## TaWCr2 (#123), neutral Ta vacancy defect (v_Ta), simulation box of 32 atoms
r²SCAN results
density of states N(E) averaged over approximately E_F ± 0.4 eV: 0.795 states/eV per atom

## Au2In2BiSb (P-4m2), Sn substituting for In (site 1 of 2), 25% Sn
GGA-PBEsol results
density of states N(E) averaged over approximately E_F ± 0.4 eV: 0.416 states/eV per atom